r²SCAN run on CmZrO4 (Fd-3m) finished: largest atomic moment = 5.73 μB, magnetisation = 0.00 T, lead of parallel spins over the best other order = -25 meV per magnetic atom
r²SCAN run on Ti2FeZn2 (I4/mmm) finished: largest atomic moment = 1.88 μB, magnetisation = 0.00 T, size of the spin polarisation at Fermi level = 0.00 %, lead of parallel spins over the best other order = -22 meV per magnetic atom